DFT results

Within ωB97M-V/SMD//B3LYP-D4, the aqueous cleavage of the V-O bond of VO(OH)2-OVO(OH)2 (a cluster model of V2O5) by F⁻ (3 further explicit waters, etchant at 1 mol/L, a path on which the metal first binds the new group) (remark: this method missed its lab check; includes the metal's uptake of water; the metal may hold too few waters; forms with a further bridge, which can be much lower, were left out) is found to have a Gibbs free energy of association of the separated reactants into the reactant complex at 25 °C of 10.5 kJ mol⁻¹, a ΔG‡(TS1) vs. separated reactants (V–F formation + H transfer, 25 °C) of 30.4 kJ mol⁻¹, a Gibbs energy change at 25 °C from the separated reactants to the first intermediate (bond uncleaved, metal bearing a new group other than water) of -8.2 kJ mol⁻¹, a G(INT2) − G(separated reactants) at 25 °C (bond intact, new non-aqua ligand on the metal) of 3.8 kJ mol⁻¹, a G$_{rel}$ of the 3rd TS (V-O bond-breaking step, T = 25 °C, zero at isolated reactants) of 25.0 kJ mol⁻¹ and a free energy of the product complex with respect to the isolated reactants at 25 °C of 12.6 kJ mol⁻¹.

Within LAK on r2SCAN geometries, Ge-substituted GaAs (F-43m, 1.56% Ge occupancy on the As site, 3.4×10²⁰ cm⁻³) (periodic array of neutral dopants, at the undoped r2SCAN lattice, no spin-orbit coupling) (remark: not checked against measurements) is found to have an energy of the VBM above the Fermi level for the undoped host at the same hole concentration, assuming rigid bands of 0.141 eV and a rigid-band density of states at the Fermi level of the undoped host at the same hole concentration of 3.7e+21 per eV per cm³.

RhCl(PF3)2 + SiH2 → Rh(SiH2Cl)(PF3)2 (insertion, gas phase) was studied in PW6B95-D3(BJ)//ωB97X-D3(BJ) (remark: the same calculation in ωB97M-V missed its lab check on transition metals' reaction enthalpies), where its 298 K reaction enthalpy equals -295.6 kJ mol⁻¹.

Within HSE06 ΔSCF on r2SCAN+rVV10 geometries, a Cl atom (bonded to Ge; Cl-Ge 2.19 Å; one of 2 alike) of intact adsorbed GeCl4 on β-Si$_{3}$N$_{4}$(0001) surface with 6.0 NH$_{2}$ and 6.0 NH groups per nm² (coverage 0.67 per nm²) (remark: its lab check passed, but had no case like this; a bond of the surface opens) is found to have a binding energy E$_{b}$ of the chlorine 2p3/2 level with respect to the vacuum level of the surface without adsorbates (calibrated to one measured line) of 202.57 eV.

Within PBE0-D3(BJ), the gas-phase reaction VI4 + H2O → VI3(OH) + HI (remark: not checked against measurements) is found to have a ΔH_298K for the reaction of 16.6 kJ mol⁻¹ and an entropy of reaction at 298 K and 1 bar of 21 J/(mol K).

Within r2SCAN+rVV10, one Ne atom in a-AlN (at one cell's lowest site, centred 1.57 Å from the nearest atom of the undisturbed glass, closest contact Ne to Al 2.26 Å) (remark: not checked against measurements; a learned potential made the glass; bonds of the glass change; counted from a lower form of the glass) is found to have an E(host + dissolved gas) − E(host) − E(free gas) of 1.23 eV and a zero-point energy (ZPE) contribution to the energy of solution of 0.04 eV.

Within B2GP-PLYP-D3(BJ)//ωB97X-D3(BJ), the gas-phase dissociative electron attachment e⁻ + VMe4 → VMe3⁻ + CH3 (remark: not checked against measurements) is found to have a minimum energy thermochemically required for the reaction at 0 K of 1.31 eV.

An O atom (bonded to 4 In; 3.48 Å from the defect) at interstitial H (charge +1; as a hydroxyl; nearest metals In at 2.5 Å, In at 2.6 Å, In at 2.7 Å, In at 2.7 Å and In at 2.7 Å) in amorphous In$_{2}$O$_{3}$ was studied in r2SCAN (remark: not checked against measurements; a learned potential made the glass; without the cell's charged background, about 0.2 eV higher per unit of positive charge; with the core hole its sign may differ), where its O 1s binding energy shift without final-state effects, relative to the O average in the defect-free film equals 0.63 eV and its O 1s binding energy shift in the initial-state approximation, relative to the same atom without the defect equals 0.23 eV.

the gas-phase ion-pair formation e⁻ + SnCl2(OEt) → SnCl2⁻ + OEt⁺ (rearranged) + e⁻ was studied in r2SCAN-D4//ωB97X-D3(BJ) (remark: not checked against measurements), where its minimum energy thermochemically required for the reaction at 0 K equals 6.12 eV.

Within RPBE-D3//r2SCAN+rVV10, clean p(2×2) Si(100) with tilted (buckled) surface dimers and adsorbed MoO$_{2}$Cl$_{2}$ (coverage 0.85 per nm², intact) (remark: the same calculation in r2SCAN+rVV10 missed its lab check; at best metastable, as a reacted form is lower in r2SCAN+rVV10) is found to have an adsorption energy, negative when adsorption is favourable of -2.05 eV.

a-InGaZnO (In:Ga:Zn = 2:1:1) with one O atom replaced by Cl (charge -1, as a chloride ion, with two electrons trapped near it, with Cl bonded to In at 2.61 Å, In at 2.70 Å, In at 2.76 Å, In at 2.92 Å, In at 2.96 Å) was studied in r2SCAN (remark: a learned potential made the glass; the ion has left its site, so it's more like an interstitial near a neutral vacancy; in a larger cell the conduction band may take its electrons), where its highest harmonic wavenumber of the defect with the host atoms frozen equals 296 cm^-1 and its net Bader charge of that chlorine atom equals -0.70 e.

Within ωB97M-V/SMD//B3LYP-D4, the aqueous cleavage of the Si-C bond of Si(OH)3-CH2CH2SiH3 (a cluster model of SiC or SiCO) by HF (3 further explicit waters, etchant at 1 mol/L, associative path) (remark: this method missed its lab check; the change with temperature is unreliable) is found to have an overall free-energy barrier ΔG‡ (80 °C, largest climb from the reactants or any earlier minimum) of 173.7 kJ mol⁻¹ and a decadic logarithm of the Eyring–Polanyi rate per bond in s⁻¹ at 80 °C with etchant at 1 mol dm⁻³ of -12.8.

An In atom (with a share of the trapped electrons; neighbours O at 2.10, 2.10, 2.37 and 2.57 Å; nearest metal In at 2.84 Å; 3.3 Å from the defect) at interstitial H (charge -1; as a hydroxyl; nearest metals Ga at 2.6 Å, Ga at 2.6 Å, In at 2.8 Å, Ga at 3.1 Å and Ga at 3.1 Å) in amorphous InGaO_x (In/Ga = 1/5) was studied in LAK ΔSCF on r2SCAN geometries (remark: not checked against measurements; a learned potential made the glass; metals trap two of the electrons, and in HSE06 such forms are almost never as stable as charge +1; without the cell's charged background, about 0.2 eV higher per unit of positive charge), where its In 3d core-level binding energy shift relative to the In average in the defect-free film equals -0.56 eV.

F migration by the interstitial mechanism in NiSi [Pnma] (on the way F takes a site of Si and pushes that atom out, at the highest saddle for diffusion along [010], F next to 2 Si and 2 Ni) was studied in r2SCAN, where its Bader charge on F equals -1.01 e and its F Bader volume equals 8.7 Å^3.

Within r2SCAN+rVV10//rev-vdW-DF2, CHNH(ads) → CNH(ads) + H(ads) on the Mo(321) surface (remark: not checked against measurements) is found to have a reaction energy with each species adsorbed separately of -0.45 eV.

Within r2SCAN + T-matrix and Boltzmann transport, Ni on Ga's site in beta-Ga2O3 [C2/m] (octahedral Ga site, charge -1, 2 unpaired electrons, no free-carrier scattering, 1e20 defects/cm³, averaged over directions) (remark: this method missed its lab check on dopants that give free carriers; leaves out scattering by the defect's spin or reorientation) is found to have a LTC at room temperature with the defect modelled solely by its mass difference ΔM of 18.7 W/m-K.